Task: estimate the PBE result for cubic ordered Sc0.75In0.25N (Pm-3m).
Answer: volumetric mass density 5.313 g/cm³, average distance from each atom to its closest neighbor 2.286 Å, lattice parameter a 4.572 Å and average distance from the In site to its 6 nearest neighbors 2.286 Å

Q: What does PBEsol give for a sheet of TiSSe (on the lattice of SnSSe) (remark: doubtful)?
A: The E_vac − E_CBM is 5.39 eV.

Task: estimate the RPBE result for monoclinic SnCl4 (tin(IV) chloride) (C2/c) (remark: doubtful: it includes the strain energy of another functional's geometry).
Answer: ΔEf -0.83 eV/atom

Task: estimate the PBEsol result for monoclinic ScGaSi2O7 (C2) (under 10 GPa pressure).
Answer: V/N 10.3 Å³/atom